First-principles data

Task: estimate the SevenNet-l3i5 (machine-learned potential) result for a sheet of CuSe.
Answer: formation energy per atom -0.09 eV per atom

Task: estimate the PBE+U result for Na2MgCoF7 in Imma, no. 74.
Answer: formation energy per atom -2.98 eV per atom